The reaction C3H7O* + H2O → iPrOH + OH* at a full inhibitor layer of isopropanol (bound by iPrOH + OH* → C3H7O* + H2O; 5.0 per nm²) on amorphous HfO2 surface bearing 6.7 OH groups per nm² (A = 1.19 nm² per cell) was studied in r2SCAN+rVV10 (remark: one patch of a glass that a learned potential made; other bonds change too; the product isn't quite the equation's), where its length of the O-Hf bond created by the reaction, measured in the product equals 2.18 Å.
Within transition-state theory on optB88-vdW//r2SCAN+rVV10, (tert-butylimido)tris(dimethylamido)tantalum adsorbed on a full inhibitor layer of butanethiol (bound by BuSH → C4H9S* + ½ H2; 6.1 per nm²), less one molecule per cell, on Cu (111), bare (at a gas pressure of 10 Pa, in a 1.48 nm² simulation cell) (remark: not checked against measurements; with estimated vibrations) is found to have a log10 of the equilibrium fractional coverage of the molecular (non-dissociated) precursor state at 250 °C, ignoring its reactions of -7.8.
H2 adsorbed on a full inhibitor layer of 3-hexyne (bound by hexyne + H* → C6H11*; 2.8 per nm²) on wurtzite-type CoO(0001) surface with a bridging OH coverage of 5.7 nm⁻² (model of the native oxide of Co) (A = 1.40 nm² per cell) was studied in transition-state theory on r2SCAN+rVV10 (remark: this method missed its lab check on layers' densities and losses), where its log10 of the prefactor of molecular desorption in s⁻¹ at 250 °C equals 11.1, its log10 of the rate coefficient for molecular desorption in s⁻¹ at 150 °C equals 11.7, its log10 of the rate coefficient for molecular desorption in s⁻¹ at 250 °C equals 11.6, its log10 of the rate coefficient for molecular desorption in s⁻¹ at 350 °C equals 11.5 and its log10 of the rate coefficient for molecular desorption in s⁻¹ at 450 °C equals 11.4.
Within transition-state theory on rev-vdW-DF2//r2SCAN+rVV10, the reaction [C4H9S]* + Hf(MeCp)2Me2 → Me* + [C4H9S]Hf(MeCp)2Me (Hf(MeCp)2Me2 = dimethylbis(methylcyclopentadienyl)hafnium) at a full inhibitor layer of butanethiol (bound by BuSH → C4H9S* + ½ H2; 6.1 per nm²) on W (110), bare (at a gas pressure of 10 Pa, in a 1.48 nm² simulation cell) (remark: not checked against measurements; a structure isn't fully relaxed; an inhibitor lifts off the surface, over an unknown barrier; from a constrained structure, not a true saddle; the final products' energy is unknown; with estimated vibrations) is found to have a log10 of net reaction events per site per second at 150 °C, disregarding competing reactions of -56.5, a log10 of net reaction events per site per second at 250 °C, disregarding competing reactions of -46.4 and a log10 of net reaction events per site per second at 350 °C, disregarding competing reactions of -39.4.
Within optB88-vdW//r2SCAN+rVV10, the reaction Ru(tmm)(CO)3 → Ru(tmm)(CO)2* + CO* (Ru(tmm)(CO)3 = tricarbonyl(trimethylenemethane)ruthenium) at a full inhibitor layer of diethyl sulfide (bound by Et2S → C2H5S* + C2H5*; 2.2 per nm²), less one molecule per cell, on bare TiN(100) (1.78 nm² cell) (remark: not checked against measurements) is found to have a reaction energy with the products still adsorbed, referenced to the separated reactants of -0.92 eV.
Within transition-state theory on rev-vdW-DF2//r2SCAN+rVV10, the reaction Ru(EtCp)2 → C14H17Ru* + H* (by C-H scission; Ru(EtCp)2 = bis(ethylcyclopentadienyl)ruthenium) at a full inhibitor layer of (dimethylamino)dimethyl(octyl)silane (bound by SiMe2(nOct)(NMe2) → SiC12H28N* + ½ H2; 1.9 per nm²) on Ru (0001), bare (at a gas pressure of 10 Pa, in a 1.57 nm² simulation cell) (remark: not checked against measurements; with estimated vibrations) is found to have an Arrhenius activation energy at 250 °C, relative to the adsorbed state of 1.09 eV, a log10[k(250 °C)/s⁻¹] for the adsorbed precursor state reacting of 2.4, a log10 of the reverse rate constant in s⁻¹ at 250 °C of 7.0 and a decadic logarithm of the reaction probability per incident molecule at 250 °C of -7.7.
The reaction Hf(NO3)4 → HfN4O12* (with its ring open) on bare cubic TaN(100), distorted (A = 1.54 nm² per cell) was studied in RPBE//r2SCAN+rVV10 (remark: not checked against measurements; a structure isn't fully relaxed; its electronic state is in doubt; the ideal slab's distortion is peculiar to this cell), where its reaction energy before product desorption, relative to the separated reactants, with the surface annealed equals -5.58 eV.
Within transition-state theory on rev-vdW-DF2//r2SCAN+rVV10, the reaction O-H* + CoCp(CO)2 → O-Co(CO)2* + CpH (CoCp(CO)2 = dicarbonyl(cyclopentadienyl)cobalt) at a full inhibitor layer of acetic acid (bound by AcOH + OH* → C2H3O2* + H2O; 3.4 per nm²) on amorphous SiO2 surface bearing 4.1 OH groups per nm² (at a gas pressure of 10 Pa, in a 1.45 nm² simulation cell) (remark: not checked against measurements; from a constrained structure, not a true saddle; one patch of a glass that a learned potential made; the slab has a lower form; with estimated vibrations) is found to have a log10[k(250 °C)/s⁻¹] for the adsorbed precursor state reacting of -13.3.